First-principles data

We ran DD-RSH-CAM on interstitial Na in MgZn3Se4 (space group P-43m) (an ordered alloy) (remark: a lower state may be missing; this method missed its lab check) and found that its highest stable charge is 1 e and its lowest stable charge is 0.00 e.